First-principles data

amorphous In-Ga oxide (In:Ga = 1:2), O atom (bonded to 1 In and 2 Ga; to 1 In and 3 Ga without the defect; 3.33 Å from the defect) at an O vacancy holding one H (charge -1; as H on metal; the missing O was bonded to 2 In and 1 Ga; nearest metals In at 1.6 Å, Ga at 1.8 Å, In at 2.5 Å, Ga at 3.1 Å and Ga at 3.3 Å); LAK on r²SCAN geometries (remark: such values missed their lab check; a learned potential made the glass; metals trap two of the electrons, and in HSE06 such forms are almost never as stable as charge +1); quadrupole coupling C_Q of ¹⁷O: 3.23 MHz
hydroxylated m-HfO2(-111) with 2.3 terminal and 2.3 bridging OH groups per nm², reaction O-H* + SiH2(NEt2)2 → O-SiH2(NEt2)* + HNEt2 (first ligand exchange), 1.31 nm² surface cell; HSE06-D3(BJ)//r²SCAN+rVV10 (remark: r2SCAN+rVV10 missed its lab check on barriers; a barrierless path may exist; a higher saddle may lie on the way; a lower path may exist; the reference surface relaxed to a lower form); activation barrier (from the adsorbed state): 0.40 eV; transition-state energy (relative to the separated reactants): -1.12 eV
extra Ba atom in porous OSG (SiCOH) with CH3:Si = 2:3, defect charge +2, ensemble average over cells; r²SCAN (remark: not checked against measurements; the glass is a bond-switching model); barrier to migrate 10 Å from its lowest site: 1.44 eV
Ru(0001), with a quarter layer of O in hcp hollows (2×2), C atom (in C2H5; bonded to 2 H and C, and to 2 Ru of the surface) of reacted ZnEt2 (split into C2H5Zn (on Ru) and C2H5 (on Ru)), coverage 0.57 per nm²; r²SCAN on r²SCAN+rVV10 geometries (remark: other products may be lower); Bader charge of C (ground state): -0.25 e; Bader charge of C (with the core hole, counting its charge): -1.10 e; adsorbate's gain of Bader electrons with the core hole (which overstates the charge transfer): 0.72
[Pd(C2H3N3)2(H2O)2]2+ cation in aqueous media, square planar, singlet, ligand bound by 2 ring N, protonated at ring N ×2; ligand, in any protonation state: 1,2,4-triazole; B3LYP-D4/C-PCM with no outer waters; O-H bond length of the most positive H: 0.974 Å; zero-point energy: 463.5 kJ/mol; coordination number of Pd: 4
baddeleyite (zirconia), zirconium self-interstitial (Zr_{i}), μ_tot(q = +1) = 1 μB, μ_tot(q = 0) = 0 μB; r²SCAN; mass-weighted displacement ΔQ between the charge states (+1/0): 1.69 amu^½ Å; largest displacement of an atom between the charge states (+1/0): 0.13 Å
(111)-oriented germanium in which every top surface atom carries one H atom, etch step (*Ge)SiI3 + H2O(g) → *GeH + SiI3(OH)(g) (H2O breaking the last Si-Ge back bond), 1.25 nm² surface cell; RPBE//r²SCAN+rVV10 (remark: r2SCAN+rVV10 missed its lab check on barriers); activation barrier (from the adsorbed state): 1.44 eV; transition-state energy (relative to the separated reactants): 1.53 eV; reverse barrier (from the adsorbed products): 2.26 eV; overall barrier (largest rise from any state to a later one, desorption included): 1.53 eV
theta-alumina (space group C2/m, No. 12), missing aluminum atom (v_{Al}), Al site in a shell of 4 O, mean radius 1.77 Å, charge states +1 and 0 with net moments of 2 μB and 3 μB respectively; DD-r²SCAN (remark: the spin is unsure); transition level above valence band (+1/0): 1.69 eV; transition level below conduction band (+1/0): 6.96 eV